{"formula": "α-cristobalite SiO2(101) slab with single (Q3) silanols at a coverage of 4.9 nm⁻²", "case": "F atom (in a molecule with no bond to the surface; bonded to I; F-I 1.89 Å; one of 4 alike) of intact adsorbed IF5, adsorbate coverage of 0.61 per nm²", "xc": "r²SCAN on r²SCAN+rVV10 geometries", "Bader effective charge of fluorine in the ground state [e]": -0.61, "q_Bader(F) with the core hole (hole charge included) [e]": 0.04, "Bader electrons gained by the adsorbate upon core-hole creation (overestimates the charge transfer)": 0.10, "peak-to-peak variation of the initial-state fluorine 1s shift among like atoms [eV]": 0.23}
{"formula": "Rh(100): BHOC(CF3)(CHC(CF3)(O))* -> BOC(CF3)(CHC(CF3)(O))* + H*", "xc": "optB88-vdW//rev-vdW-DF2", "remark": "not checked against measurements", "energy of reaction with all species adsorbed separately [eV]": -0.78}
{"formula": "diamond-cubic Ge", "sg": "Fd-3m", "case": "Cd on Ge's site, at the measured lattice, charge -1, spin 1/2, about Cs symmetry, nucleus: Ge with 4 Ge at 2.44 to 2.45 Å, 3.92 Å from the atom with the most spin", "xc": "HSE06", "remark": "probably depends on the cell's size; sensitive to the k-mesh; the isotropic part lacks core polarization", "⁷³Ge principal hyperfine coupling constant of smallest magnitude [MHz]": -2.09, "⁷³Ge hyperfine principal value A2 (ordered by magnitude) [MHz]": -2.15, "⁷³Ge principal hyperfine coupling constant (largest in magnitude) [MHz]": -7.24}
{"formula": "reaction TiCpCl3* → TiCpCl2* + Cl* on Si-terminated C54-TiSi2(111) precovered with 5.1 I per nm²", "case": "1.36 nm² surface supercell", "xc": "rev-vdW-DF2", "remark": "this method missed its lab check on clean surfaces' barriers; it binds differently on the clean surface", "TS energy shift, covered minus clean surface, gas-referenced [eV]": 0.19}
{"formula": "monoclinic ZrO2", "sg": "P21/c", "case": "Si on Zr's site next to Ti on Zr's site, in its lowest form at each charge", "xc": "r2SCAN", "remark": "not checked against measurements", "minimum principal component of the elastic dipole tensor for q = 0 (positive = expansive) [eV]": -13.4, "intermediate eigenvalue of the elastic dipole tensor in charge state 0 (positive for lattice expansion) [eV]": -6.9, "elastic dipole tensor, max. principal value (q = 0, > 0 for expansion) [eV]": 3.8}
{"formula": "non-crystalline In-Zn oxide of metal composition In:Zn = 1:3", "case": "O atom (bonded to 1 In and 3 Zn; 3.57 Å from the defect) at interstitial H (charge +1; as a hydroxyl; nearest metals Zn at 2.4 Å, Zn at 2.4 Å, Zn at 2.5 Å, Zn at 2.5 Å and In at 3.0 Å)", "xc": "r2SCAN", "remark": "not checked against measurements; a learned potential made the glass; includes a lasting rearrangement of the glass; without the cell's charged background, about 0.2 eV higher per unit of positive charge; with the core hole its sign may differ", "O 1s XPS binding energy shift (initial-state approximation) referenced to the mean of all O sites in the defect-free film [eV]": -0.25, "initial-state oxygen 1s core-electron binding energy minus that of the same atom without the defect [eV]": -0.35}
{"formula": "HfS2, P-3m1 phase, with 5.56% of S replaced by Br (1.7 × 10^21 cm^-3)", "case": "bulk layered host at its undoped r2SCAN+rVV10 lattice constants, regularly spaced neutral dopants, without spin-orbit effects", "xc": "HSE06 on r²SCAN+rVV10 geometries", "remark": "not checked against measurements", "electron–dopant scattering potential (rms matrix element × cell volume) for states 0.76 Å⁻¹ apart and 0.17 eV from the band edge [eV Å³]": 31}
{"formula": "reaction MoH2(EtCp)2* → MoH(EtCp)2* + H* on Mo(110) precovered with 9.1 O per nm²", "case": "1.75 nm² surface supercell", "xc": "harmonic transition-state theory on r²SCAN+rVV10//rev-vdW-DF2", "remark": "the same calculation in rev-vdW-DF2 missed its lab check on clean surfaces' barriers; an adsorbate's ring lies on the surface, and has nearly left its metal; may be too fast, as any rise to the separated fragments isn't counted", "log10 of the rate constant of the forward reaction in s⁻¹ at 200 °C": 10.3, "log10 of the rate constant of the forward reaction in s⁻¹ at 300 °C": 10.8, "log10 of the rate constant of the forward reaction in s⁻¹ at 400 °C": 11.1}
{"formula": "amorphous In-Ga-Zn oxide (In:Ga:Zn = 10:1:1)", "case": "In atom (bonded to 4 O; to 5 O without the defect; 2.34 Å from the defect) at an O vacancy (charge +2; the missing O was bonded to 4 In; nearest metals In at 2.0 Å, In at 2.2 Å, In at 2.3 Å, In at 2.3 Å and Ga at 3.4 Å)", "xc": "LAK on r²SCAN geometries", "remark": "such values missed their lab check, which had only other elements; a learned potential made the glass", "¹¹⁵In quadrupolar coupling constant C_Q [MHz]": -344}
{"formula": "wurtzite ZnO with Ca on 25% of the cation sites", "case": "(0001) film at +2% biaxial strain, one quasi-random Zn36Ca12O48 cell, single domain", "xc": "PBEsol", "remark": "the same calculation in r2SCAN+rVV10 missed its lab check", "clamped-film piezoelectric coefficient d33,f along the film normal [pm/V]": 16.09}
{"formula": "Ta2AlC", "sg": "P63/mmc", "case": "Sn migration by the vacancy mechanism, on Al's site, paired with a vacancy of Al", "xc": "optB86b-vdW on r²SCAN geometries", "remark": "the same calculation in r2SCAN missed its lab check", "Q at fixed vacancy concentration [eV]": 0.37}
{"formula": "one Cs atom on free-standing monolayer 1T-PtSe2 with one Pt vacancy", "case": "where it lands from above, in a periodic sheet of 47 atoms", "xc": "HSE06+rVV10 on r²SCAN+rVV10 geometries", "E_HOMO − E_vac (atom side) [eV]": -4.10, "bottom empty electronic level, measured from the vacuum level on the side where the atom sits [eV]": -3.50}